| Compound | Space group | System | Method | Remark | Energy of formation [eV/atom] | experiment |
|---|---|---|---|---|---|---|
| HfIn3MgO12Sc3 | No. 5 | - | MACE-MPA-0+D3(BJ) (machine-learned potential) | - | -2.74 | - |
| β-N4Sn3 | - | - | GGA-PBE | doubtful: it includes the strain energy of another functional's geometry | 0.45 | - |
| Sn5S3Se7 | Cm | sheet, 1 layer | PBE+D3(BJ) | - | -0.32 | - |
| N4NbTi3 | No. 65 | - | r2SCAN+rVV10 | - | -1.81 | - |
| BrMoP | No. 186 | isolated sheet, 1 ML | PBE+D3(BJ) | - | -0.13 | - |
| CdGe2MgP4 | No. 82 | - | GGA-PBE | - | -0.23 | - |
| Al3As2GaPSb | No. 38 | - | GGA-PBE | - | -0.37 | - |
| S2TaTe2Zr | No. 10 | - | PET-OMat-S (machine-learned potential) | doubtful: it includes the strain energy of another functional's geometry | -0.91 | - |
| MgZn3O4 | Pm-3m | - | MACE-MPA-0+D3(BJ) (machine-learned potential) | - | -1.86 | - |
| pyrite O2Ti | - | - | GGA-PBE | - | -2.81 | O2Ti (phase not stated): formation enthalpy = -939.7 kJ/mol, or -3.246 eV/atom (298.15 K) |
| AlAs3Ga2 | No. 156 | - | SevenNet-l3i5 (machine-learned potential) | - | -0.40 | - |
| Ge2Sn | No. 156 | - | PET-OMat-S (machine-learned potential) | - | 0.04 | - |
| Föppl-structure LiO | - | - | r2SCAN meta-GGA | doubtful: it includes the strain energy of another functional's geometry | -1.60 | formation enthalpy = -151.7 kcal/mol for Li2O2 (298 K) |
| GaAl5As6 | Pmm2 | - | GGA-PBE | - | -0.46 | - |
| hexagonal InN | - | - | PW91 | doubtful: it includes the strain energy of another functional's geometry | 0.08 | formation enthalpy = -17 kJ/mol |
| IrNiRu2Si8 | No. 10 | - | LAK | doubtful: it includes the strain energy of another functional's geometry | -0.25 | - |